Calculated properties

compound, symmetry, case, method, ionization potential [eV]
monoclinic Ba2GeTe2S2(001) surface, "P21/m, No. 11", "terminated by Ba over Te and 2 S, from the bulk band edges", r²SCAN+rVV10, 3.7